crystal  symmetry  system  theory  remark  formation energy [eV/atom]
ZrNb2Si2C5  P3m1  -  WC  doubtful: it includes the strain energy of another functional's geometry  0.05
PNO2Br6  C2/m, No. 12  -  mBEEF  doubtful: it includes the strain energy of another functional's geometry  -0.05
Fe4Co6NiPd5  P-1, No. 2  -  r2SCAN meta-GGA  doubtful: it includes the strain energy of another functional's geometry  0.05
Ca3Ga2O6  R-3c  -  r2SCAN meta-GGA  -  -2.53
Ag2CdGeSSe3  P1, No. 1  -  r2SCAN meta-GGA  -  -0.38
Zn2CdPb4STe6  Cm  -  BLYP  doubtful: it includes the strain energy of another functional's geometry  -0.36
Ge4Sn4S2Te5Se  P2/m, No. 10  -  PET-OMAD-S (machine-learned potential)  -  -0.22
Nb2MoO6  P-31m  P-31m order with 33% unlike pairs  r2SCAN meta-GGA  -  -2.55
Rb2TiCl5  P4/mmm, No. 123  -  GGA-PBEsol  -  -1.89
C20H46N2O2Zn2  P-1, No. 2  -  mBEEF  doubtful: it includes the strain energy of another functional's geometry  -0.23
Ag2Zn2AlGaS6  P1, No. 1  -  GGA-PBEsol  -  -0.69
Fe4NiGa2  R-3m, No. 166  -  optB88-vdW  doubtful: it includes the strain energy of another functional's geometry  -0.16
LiNi2IO6  R3  -  HSE06 hybrid DFT  -  -1.15
Pb2HfNbO6  I4mm, No. 107  -  HSE06 hybrid DFT  doubtful: it includes the strain energy of another functional's geometry  -2.22
SrPtAl  P2_13, No. 198  -  GGA-PBEsol  -  -0.81
VFePdNi  P2/m  -  SevenNet-0 (machine-learned potential)  -  -0.08
BeZn4Te5  I-4, No. 82  -  PET-MAD-S 1.6 (machine-learned potential)  -  -0.57
Ga3Al2N3P2  Cm  -  r2SCAN meta-GGA  -  -0.67
C6H6Cl2N2O  P-1, No. 2  -  r2SCAN+D3(BJ)  -  -0.24
W2AlC  P63/mmc  -  HSE06 hybrid DFT  -  0.03
Ti4RuRh  P4/mmm, No. 123  -  r2SCAN meta-GGA  -  -0.62
Ba2SrY3Ag3Sn3  Imm2, No. 44  -  HSE06 hybrid DFT  -  -0.47
Cs3H2F  Cmcm  -  WC  -  -1.22
Ta3WCo8  R3m, No. 160  FM ordering  GGA-PBEsol  -  -0.20